PBEsol on r2SCAN geometries gives amorphous W4N with one W atom replaced by Cu (average over sites) (remark: not checked against measurements; a learned potential made the glass; sites were chosen for an easy hop of the host's atom) a binding energy to a neighbouring W vacancy (positive if they attract) of 0.00 eV, a barrier to hop into a neighbouring W vacancy of 0.38 eV and an activation energy of the vacancy hop relative to W's own (barrier difference less binding) of -0.29 eV.
r²SCAN gives amorphous W36Si14N50 with one W atom replaced by Cu (average over sites) (remark: not checked against measurements; a learned potential made the glass; only 1 site gave a value; sites were chosen for an easy hop of the host's atom) a binding energy to a neighbouring W vacancy (positive if they attract) of 0.50 eV.
r²SCAN predicts that amorphous WN with one W atom replaced by Ta (average over sites) (remark: not checked against measurements; a learned potential made the glass; some hops differ from the host atom's; sites were chosen for an easy hop of the host's atom) has a binding energy to a neighbouring W vacancy (positive if they attract) of 0.00 eV and an activation energy of the vacancy hop relative to W's own (barrier difference less binding) of -0.16 eV.
PBEsol on r2SCAN geometries gives amorphous W2C with one W atom replaced by Ti (average over sites) (remark: not checked against measurements; a learned potential made the glass; sites were chosen for an easy hop of the host's atom) a binding energy to a neighbouring W vacancy (positive if they attract) of -0.06 eV, a barrier to hop into a neighbouring W vacancy of 0.54 eV and an activation energy of the vacancy hop relative to W's own (barrier difference less binding) of -0.33 eV.
PBEsol on r2SCAN geometries predicts that amorphous W2C with one W atom replaced by Ir (average over sites) (remark: not checked against measurements; a learned potential made the glass; sites were chosen for an easy hop of the host's atom) has a binding energy to a neighbouring W vacancy (positive if they attract) of -0.23 eV, a barrier to hop into a neighbouring W vacancy of 0.49 eV and an activation energy of the vacancy hop relative to W's own (barrier difference less binding) of -0.06 eV.
RPBE on r2SCAN geometries gives amorphous W2C with one W atom replaced by Mg (average over sites) (remark: not checked against measurements; a learned potential made the glass; only 2 sites gave a value; sites were chosen for an easy hop of the host's atom) a binding energy to a neighbouring W vacancy (positive if they attract) of -0.05 eV.
r²SCAN predicts that amorphous WN with one W atom replaced by Nb (average over sites) (remark: not checked against measurements; a learned potential made the glass; sites were chosen for an easy hop of the host's atom) has a binding energy to a neighbouring W vacancy (positive if they attract) of -0.11 eV, a barrier to hop into a neighbouring W vacancy of 0.86 eV and an activation energy of the vacancy hop relative to W's own (barrier difference less binding) of -0.24 eV.
PBEsol on r2SCAN geometries predicts that Al on W's site in amorphous W50Si20N30 (mean over sites) (remark: not checked against measurements; a learned potential made the glass; some hops differ from the host atom's; only 2 sites gave a value; sites were chosen for an easy hop of the host's atom) has a binding energy to a neighbouring W vacancy (positive if they attract) of 0.19 eV and an activation energy of the vacancy hop relative to W's own (barrier difference less binding) of -1.32 eV.
RPBE on r2SCAN geometries gives amorphous W2N with one W atom replaced by Nb (average over sites) (remark: not checked against measurements; a learned potential made the glass; sites were chosen for an easy hop of the host's atom) a binding energy to a neighbouring W vacancy (positive if they attract) of 0.10 eV.
RPBE on r2SCAN geometries predicts that amorphous W2N with one W atom replaced by Na (average over sites) (remark: not checked against measurements; a learned potential made the glass; only 1 site gave a value; sites were chosen for an easy hop of the host's atom) has a binding energy to a neighbouring W vacancy (positive if they attract) of 0.58 eV, a barrier to hop into a neighbouring W vacancy of 0.19 eV and an activation energy of the vacancy hop relative to W's own (barrier difference less binding) of -2.00 eV.
r²SCAN predicts that amorphous Ru46W28N26 with one W atom replaced by Rh (average over sites) (remark: not checked against measurements; a learned potential made the glass; some hops differ from the host atom's; only 2 sites gave a value; sites were chosen for an easy hop of the host's atom) has a binding energy to a neighbouring W vacancy (positive if they attract) of -0.10 eV and an activation energy of the vacancy hop relative to W's own (barrier difference less binding) of -0.24 eV.